crystal; space group; case; functional; signed HSE06+SOC energy gap of the underlying bands (negative = overlap) [eV]
NiPt3P8; R-3; temperature: 600, bands: hse06, doping: 21; r2SCAN's bands fitted to HSE06's (with spin-orbit coupling); 0.63